WCd₂ZnN₄ [Pc] was studied in DFT (PBEsol), where its harmonic average of the effective mass of holes over crystal directions equals 1.261 mₑ. Within DFT (PBE), WLaSrNaO₆ [F4̄3m] (remark: doubtful) is found to have a CBM effective mass of 0.71 mₑ. Within DFT (PBEsol), MoTa₂HfC₄ [Pmm2] is found to have a density of states N(E) averaged over approximately EF ± 0.2 eV of 0.348 states/eV per atom. Ti₃ZrO₈ [Cm] (-3% biaxial strain parallel to (010)) was studied in SevenNet-0+D3(BJ) (machine-learned potential), where its atomic volume equals 12 Å3/atom. hcp Y [P6₃/mmc] (-1.2% biaxial strain parallel to (0001)) was studied in DFT (PBEsol), where its lowest q = 0 optical phonon frequency ν_opt (minus sign if imaginary) equals 85.31 1/cm. Within rev-vdW-DF2, NiI2 [R-3m] (at 3 GPa) is found to have a lattice parameter a of 3.822 Å, a unit-cell edge length c of 18.29 Å, a D_calc of 6.726 g/cm3, an average nearest-neighbor distance ⟨dNN⟩ of 2.672 Å and a mean bond length between the I site and its 3 nearest neighbours of 2.672 Å. Experimentally, NiI2 (R-3m) at ambient pressure has a = 3.929, c = 19.811 Å. Experimentally, NiI2 (hexagonal, R-3m) at ambient pressure has a density of 5.834 g/cm³. Ga₂YKSb₂ [Pmm2] was studied in DFT (PBE), where its formation energy per atom equals -0.4 eV per atom. ZnHgS₂ [R3m] was studied in DFT (PBEsol) (remark: without LO-TO splitting), where its highest phonon wavenumber at q = 0 (without LO–TO splitting) equals 324 1/cm. Within DFT (PBEsol), CoMo [Pm3̄m] (remark: not the ground state) is found to have a density of states N(E) averaged over approximately EF ± 0.2 eV of 1.797 states/eV per atom, an average electron speed at the Fermi level of 2.892 10⁵ m/s, a spin polarization near the Fermi level of -32.85 %, a C12 of 300.0 GPa, a C44 of 109.0 GPa and a largest atomic spin magnetic moment of 1.388 μB. MnVZrSc [Pmmm] (+4.5% shear, axes [100] and [010]) was studied in PW91 (remark: not the ground state), where its net spin moment equals 1.0 μB per atom. VK₃F₇ [P4/mbm] was studied in PBE+U, where its lattice parameter a equals 8.089 Å and its unit-cell edge length c equals 5.692 Å. NiCoFe₆ [P4/mmm] was studied in DFT (PBE), where its D_calc equals 8.117 g/cm3, its average nearest-neighbor distance ⟨dNN⟩ equals 2.464 Å, its lattice parameter a equals 4.039 Å, its unit-cell edge length c equals 5.678 Å and its mean bond length between the Co site and its 14 nearest neighbours equals 2.627 Å.